Computed values

DFT (PBEsol) gives KNaC2N2 (Pmc21) a mean electron effective mass of 1.99 m_e. revTPSS gives AlNbO4 (aluminum niobium oxide) (P2_12_12) a mean electron effective mass of 1.24 m_e. N12 predicts that LiNbOsGe (lithium niobium osmium germanide) (F-43m) has a mean electron effective mass of 0.35 m_e. r2SCAN meta-GGA gives Na2PdClBr3 (Amm2) a mean electron effective mass of 0.64 m_e. DFT (PBEsol) predicts that LiAgS (lithium silver sulfide) (Cmme) has a mean electron effective mass of 0.41 m_e. optB88-vdW predicts that Pb2TeI2 (R-3m) has a mean electron effective mass of 0.24 m_e. r2SCAN meta-GGA predicts that BaSrGe (barium strontium germanide) (F-43m) has a mean electron effective mass of 1.10 m_e. r2SCAN meta-GGA gives BaSnSeTe (Pmm2) a mean electron effective mass of 0.43 m_e. r2SCAN meta-GGA predicts that Ra2MgCaSe4 (radium magnesium calcium selenide) (P2/m) (remark: doubtful) has a mean electron effective mass of 0.44 m_e. r2SCAN meta-GGA gives Ba3SnTi2O9 (P-3m1) (remark: doubtful) a mean electron effective mass of 1.43 m_e. r2SCAN+D3(BJ)-ATM predicts that RbIF6 (R-3m) (remark: doubtful) has a mean electron effective mass of 4.05 m_e. rVV10 gives B2Cl3I3 (P-6) a mean electron effective mass of 2.05 m_e. TPSS predicts that LaAlSeS (Pm) has a mean electron effective mass of 0.38 m_e. HLE17 predicts that NaAsCO (R-3) (remark: doubtful) has a mean electron effective mass of 3.34 m_e. HSE06+D3(BJ) predicts that In3GaTeSeS2 (Cm) has a mean electron effective mass of 0.17 m_e. r2SCAN+rVV10 predicts that Pb2Zn3S2Se3 (R3m) has a mean electron effective mass of 0.73 m_e. SG4 predicts that Na3AgBr3I (Pm-3m) has a mean electron effective mass of 0.26 m_e. AM05 gives Ca2Zr2PbGeO10 (P1) a mean electron effective mass of 0.78 m_e. r2SCAN+rVV10+SOC gives PbTiF6 (lead titanium fluoride) (Fm-3m) a mean electron effective mass of 3.39 m_e. r2SCAN meta-GGA predicts that LiAlS2 (lithium aluminum sulfide) (P3m1) has a mean electron effective mass of 0.58 m_e. r2SCAN meta-GGA gives KCdP (P4/nmm) a mean electron effective mass of 0.15 m_e. r2SCAN+D3(BJ) gives CsK2YNb2O8 (P-3m1) a mean electron effective mass of 1.02 m_e. HLE16 gives Hf2TiS3Se3 (P3m1) (remark: doubtful) a mean electron effective mass of 0.40 m_e. r2SCAN meta-GGA predicts that Cd2SbAsS4Br2 (Cm) has a mean electron effective mass of 0.53 m_e. HSE06 hybrid DFT gives Li2TlAsBr6 (R-3) a mean electron effective mass of 0.62 m_e. DFT (PBEsol) predicts that KYIn2I6 (R3) (remark: doubtful: two programs disagree under PBEsol) has a mean electron effective mass of 1.57 m_e. DFT (PBEsol) gives Pb2Sb2O7 (C2/m) (remark: doubtful) a mean electron effective mass of 0.53 m_e. TASK gives Pb2Ge2STe3 (R3m) a mean electron effective mass of 0.25 m_e. r2SCAN+SOC gives Be2ZnSe2Te (I-4m2) a mean electron effective mass of 0.39 m_e. DFT-LDA gives SbOCl2Br (C2/m) a mean electron effective mass of 1.12 m_e. optPBE-vdW gives Bi5SbO8S (P1) (remark: doubtful) a mean electron effective mass of 0.46 m_e. HSE06 hybrid DFT predicts that Ga2AlBAs4 (P3m1) has a mean electron effective mass of 0.13 m_e.